DFT results

1. trigonal Sr3ZnSb2O9 (space group P-3m1): DFT (r2SCAN) bulk modulus 151 GPa
2. hexagonal DyCuAl (space group P-62m): DFT (r2SCAN) bulk modulus 90 GPa
3. trigonal Sr2Bi2Se5 (space group P-3m1): DFT (r2SCAN) bulk modulus 27 GPa
4. Ta2MoOs (space group F-43m): DFT (r2SCAN) bulk modulus 273 GPa